First-principles data

| Compound | Case | Method | Remark | Areal density of contacts from the film's O to the electrode's Ti [per nm²] | Shortest length of contacts from the film's O to the electrode's Ti [Å] | Mean length of contacts from the film's O to the electrode's Ti [Å] | Areal density of contacts from the film's Zr to the electrode's Ti [per nm²] | Shortest length of contacts from the film's Zr to the electrode's Ti [Å] | Mean length of contacts from the film's Zr to the electrode's Ti [Å] |
|---|---|---|---|---|---|---|---|---|---|
| zero-bias MIM junction of FE ZrO2(111) (Pca2_1) with Ti(0001) on both sides | 6 cation planes thick, hcp Ti strained to fit the film, single domain, polarization counted from cubic fluorite, at the interface that the polarization points away from | r²SCAN+rVV10 | not checked against measurements; the electrode is strained by up to 7.4%; an electrode reconstructed; an interface reacted | 17.5 | 1.97 | 2.08 | 39.4 | 3.00 | 3.40 |